Computed values

We ran PBEsol on r2SCAN+rVV10 geometries on SrZrO3 (perovskite, 8 f.u.) with Sr-for-Zr substitution (×1) and O vacancy (×1) (stress-free P1 cell, most stable ordering found, pseudocubic frame with a ≤ b ≤ c) (remark: not checked against measurements) and found that its mean Born effective charge Z*aa of Sr is 2.56 e, its average Born effective charge of Sr along the b axis is 2.51 e, its average c-axis Born charge of strontium is 2.51 e, its mean Born effective charge Z*aa of Zr is 5.40 e, its average Born effective charge of Zr along the b axis is 5.62 e and its average c-axis Born charge of zirconium is 5.62 e.

We ran PBEsol on r2SCAN+rVV10 geometries on perovskite SrZrO3 with 1 Zn for Zr and 2 Nb for Zr in 8 formula units (lowest arrangement found, stress-free, space group P-1, pseudocubic axes a ≤ b ≤ c) (remark: not checked against measurements) and found that its mean Born effective charge Z*aa of Sr is 2.53 e, its average Born effective charge of Sr along the b axis is 2.50 e, its average c-axis Born charge of strontium is 2.54 e, its mean Born effective charge Z*aa of Zn is 2.73 e, its average Born effective charge of Zn along the b axis is 2.96 e and its average c-axis Born charge of zinc is 2.94 e.